With r2SCAN, we obtain for Ti occupying Si sites at the coincidence-lattice interface of tetragonal WSi₂(110) against Ta-terminated TaN(0001) (WC structure) (most stable site, one solute atom per 0.71 nm², matched at 4:9 surface cells, rotated by 0.2°, TaN strained by 3.1% and 2.3%) (remark: an idealized interface, with no sites tried inside the TaN) a minimum Ti-Si distance from the solute of 2.51 Å, a minimum Ti-W distance from the solute of 2.67 Å, a minimum Ti-Ta distance from the solute of 2.70 Å, a Bader charge on the Ti solute atom of 1.21 e, a m_Hirshfeld of the Ti solute of 0.00 Bohr magnetons and a Voronoi cell volume of the Ti solute of 14.8 Å³.